First-principles data

HfO<sub>2</sub>(-111) (monoclinic, chlorinated, terminal Cl 2.3/nm², bridging Cl 6.9/nm²), reaction Cl* + MoO2Cl2 → MoO2Cl3* (bound by one of its O in the place of that Cl), 10 Pa gas pressure, 1.31 nm² cell | transition-state theory on ωB97M-V//r2SCAN+rVV10 (remark: r2SCAN+rVV10 missed its lab check on sticking probabilities; includes the strain of a crowded layer; the product can fall back, so it assumes a further step that takes 1 s) | log10(net TOF / s⁻¹) at 150 °C, without competing reactions -10.5 | log10(net TOF / s⁻¹) at 250 °C, without competing reactions -11.1 | log10(net TOF / s⁻¹) at 350 °C, without competing reactions -11.4 | log10(net TOF / s⁻¹) at 450 °C, without competing reactions -11.7
W(110) (clean surface), reaction Ru(tmm)(CO)3 → C7H5O3Ru* + H* (by C-H scission; Ru(tmm)(CO)3 = tricarbonyl(trimethylenemethane)ruthenium) at a full inhibitor layer of acetylacetone (enol) (bound by Hacac → C5H7O2* + ½ H2; 2.7 per nm²), 10 Pa gas pressure, 1.48 nm² cell | transition-state theory on rev-vdW-DF2//r2SCAN+rVV10 (remark: not checked against measurements; an unconfirmed saddle; assumes that the H is carried off; the top may be a constrained point on the way into the layer; with estimated vibrations) | log10(net TOF / s⁻¹) at 150 °C, without competing reactions -27.6 | log10(net TOF / s⁻¹) at 250 °C, without competing reactions -23.0 | log10(net TOF / s⁻¹) at 350 °C, without competing reactions -19.8
amorphous SiO2 with 4.1 OH per nm², reaction O-[C3H9Si]* + SiH2I2 → O-SiH2I* + [C3H9Si]I at a full inhibitor layer of (dimethylamino)trimethylsilane (bound by SiMe3(NMe2) + H* → SiC3H9* + C2H7N; 2.8 per nm²), 1.45 nm² cell, gas at 10 Pa | transition-state theory on rev-vdW-DF2//r2SCAN+rVV10 (remark: not checked against measurements; one patch of a glass that a learned potential made; the slab has a lower form; with estimated vibrations) | log10(net TOF / s⁻¹) at 250 °C, without competing reactions -19.6 | log10(net TOF / s⁻¹) at 400 °C, without competing reactions -15.5 | log10(net TOF / s⁻¹) at 550 °C, without competing reactions -12.8
Ru(0001) (clean surface), reaction [C8H17S]* + RuO4 → [C8H17S]ORuO3* at a full inhibitor layer of 1-octanethiol (bound by OctSH → C8H17S* + ½ H2; 5.7 per nm²), 10 Pa gas pressure, 1.57 nm² cell | transition-state theory on optB88-vdW//r2SCAN+rVV10 (remark: not checked against measurements; from a constrained structure, not a true saddle; other bonds change too; the adsorbed precursor is ionized, so this holds only at about one per cell; the top may be a constrained point on the way into the layer; with estimated vibrations) | log10(net TOF / s⁻¹) at 150 °C, without competing reactions -6.1 | log10(net TOF / s⁻¹) at 250 °C, without competing reactions -4.8 | log10(net TOF / s⁻¹) at 350 °C, without competing reactions -3.9
Cu(111) (clean surface), reaction Co(CO)3(NO) → Co(CO)3* + NO* at a full inhibitor layer of aniline (bound by aniline → C6H6N* + ½ H2; 5.4 per nm²), less one molecule per cell,, 10 Pa gas pressure, 1.48 nm² cell | transition-state theory on rev-vdW-DF2//r2SCAN+rVV10 (remark: not checked against measurements; from a constrained structure, not a true saddle; the product can fall back, so it assumes a further step that takes 1 s; the top may be a constrained point on the way into the layer; with estimated vibrations) | log10(net TOF / s⁻¹) at 150 °C, without competing reactions -31.3 | log10(net TOF / s⁻¹) at 250 °C, without competing reactions -27.8 | log10(net TOF / s⁻¹) at 350 °C, without competing reactions -25.4
clean TiN(100) surface, reaction [C2H5S]* + Ru(EtCp)2 → EtCp* + [C2H5S]Ru(EtCp) (Ru(EtCp)2 = bis(ethylcyclopentadienyl)ruthenium) at a full inhibitor layer of diethyl disulfide (bound by Et2S2 → 2 C2H5S*; 2.8 per nm²), less one molecule per cell,, 10 Pa gas pressure, 1.78 nm² cell | transition-state theory on optB88-vdW//r2SCAN+rVV10 (remark: not checked against measurements; from a constrained structure, not a true saddle; the constraint may raise the top; with estimated vibrations) | log10(net TOF / s⁻¹) at 150 °C, without competing reactions -20.3 | log10(net TOF / s⁻¹) at 250 °C, without competing reactions -16.4 | log10(net TOF / s⁻¹) at 350 °C, without competing reactions -13.8